Task: estimate the HSE result for Sb_P in triclinic Sc6P2S3O [P-1, triclinic] (1 in 6).
Answer: DOS within ~0.4 eV of E_F 0.297 states/eV per atom

Task: estimate the r2SCAN+SOC result for Ru substituting for Ir (site 3 of 3) in La2ScIr4Ga3 [C222] (1 in 12).
Answer: DOS within ~0.4 eV of E_F 0.521 states/eV per atom

Q: What does DFT-LDA give for Gd substituting for Ru in B2 RuAl [Pm-3m] (25% Gd)?
A: The DOS within ~0.4 eV of E_F is 0.546 states/eV per atom, the near-E_F spin polarization is -1.46 %, the total spin moment per cell is 7.331 Bohr magnetons and the maximum local spin moment is 6.941 Bohr magnetons.

Q: What does r2SCAN+rVV10 give for Ir_Pt (next to 4 Pt and 8 W) in orthorhombic PtW [Amm2, orthorhombic] (1 in 18)?
A: The DOS within ~0.4 eV of E_F is 0.544 states/eV per atom.

Q: What does HSE give for neutral V_N in tetragonal ZnTiSc2N [P4/mmm, tetragonal] (30-atom cell)?
A: The DOS within ~0.4 eV of E_F is 0.428 states/eV per atom.

Q: What does r²SCAN give for neutral Pd_Cu in tetragonal Cu2Pd9Co [P4/mmm, tetragonal] (48-atom cell) (remark: not the ground state)?
A: The DOS within ~0.4 eV of E_F is 0.965 states/eV per atom, the near-E_F spin polarization is -22.43 % and the maximum local spin moment is 2.365 Bohr magnetons.

Task: estimate the GGA-PBEsol result for Cu_Ag in tetragonal SnAgY2 [P4/mmm, tetragonal] (1 in 8).
Answer: DOS within ~0.4 eV of E_F 0.777 states/eV per atom, near-E_F spin polarization 4.31 %, total spin moment per cell 2.535 Bohr magnetons and maximum local spin moment 0.102 Bohr magnetons

Task: estimate the r²SCAN result for N_C in trigonal Sn2Ti4CP [P-3m1, trigonal] (1 in 4).
Answer: DOS within ~0.4 eV of E_F 0.600 states/eV per atom